Computed values

Formula & Space group & Method & Heat of formation [eV atom⁻¹] & measured \\
\hline
Ca2BN2Cl & Pnma & r²SCAN & -1.76 & - \\
As₁₆S₁₇ & P1 & HSE06+D3 & -0.10 & - \\
Mg₆SiO₈ & Fm3̄m & r²SCAN & -2.98 & - \\
CaGeTe₂ & R3̄m & r2SCAN+rVV10 & -0.90 & - \\
wolframite-type InVO₄ & - & r²SCAN & -2.22 & - \\
Hf₆InN & R3̄ & r²SCAN & -0.55 & - \\
Ag₃NbSe₄ & P4̄3m & r2SCAN+rVV10 & -0.44 & - \\
Ti₃O₅ & C2/m & r²SCAN & -3.23 & formation enthalpy -2459.4 kJ/mol (298 K) \\
Li2GeTeO6 & R3 & r²SCAN & -1.74 & - \\
Ti₄Mn₃Pt & Pmmm & r²SCAN & -0.37 & - \\
Li₃Ni₄Cu & Pmna & r²SCAN & 0.03 & - \\
MnCo & P4/mmm & PBEsol & -0.07 & - \\
SnGe₂O₆ & P4₂/mnm & r²SCAN & -1.80 & - \\
CaYRh₄ & F4̄3m & r²SCAN & -0.63 & - \\
BaGdCuTe3 & Cmcm & r²SCAN & -1.47 & - \\
chalcopyrite LiInTe₂ & - & r2SCAN+rVV10 & -0.75 & - \\